Ca2ZnSbN [P4/mmm], (001) surface, ending in half a plane of ZnSb over Ca2N | r²SCAN | direction-averaged surface stress (tensile positive): 0.6 N/m